DFT results

## CoNi₃ (R3̄m)
PET-OMat-S (machine-learned potential) results
remark: without LO-TO splitting
highest Γ-point phonon frequency: 295 1/cm

## Sr₂ZrPbO₆ (P4/mmm), with the lattice vectors of Ba₂ZrPbO₆
DFT-LDA results
remark: without LO-TO splitting
highest Γ-point phonon frequency: 761 1/cm

## Mg2ZnO3 (I4/mmm), +1.6% uniaxial strain along [100]
DFT (PBEsol) results
remark: without LO-TO splitting
highest Γ-point phonon frequency: 560 1/cm

## HfTi₂N₃ (C2/m)
PET-OMat-S (machine-learned potential) results
remark: without LO-TO splitting
highest Γ-point phonon frequency: 602 1/cm

## NaSbO₃ (R3c)
DFT (PBEsol) results
remark: doubtful; without LO-TO splitting
highest Γ-point phonon frequency: 703 1/cm

## ordered Zr₂Ga₀.₅Al₀.₅C (P6̄m2)
SevenNet-0 (machine-learned potential) results
remark: without LO-TO splitting
highest Γ-point phonon frequency: 499 1/cm

## rock-salt ScAs, biaxially strained by +2% in the (001) plane
DFT-LDA results
remark: without LO-TO splitting
highest Γ-point phonon frequency: 266 1/cm

## FePtPd₃Ni₃ (P4̄m2)
EAM (force field) results
remark: without LO-TO splitting
highest Γ-point phonon frequency: 247 1/cm